| crystal | symmetry | method | degree of spin polarisation of a current flowing in the best direction [%] | maximum altermagnetic spin splitting [eV] | average AM spin splitting [eV] | stabilization energy of the best altermagnetic state over the best non-altermagnetic state [meV per magnetic atom] |
|---|---|---|---|---|---|---|
| LiCa2FeN2 | P42/mnm | r2SCAN | 0.0 | 0.00 | 0.000 | -2.4 |
| vanadium(III) chloride | Fddd | r²SCAN+U+rVV10 | 0.0 | 0.00 | 0.000 | -1.4 |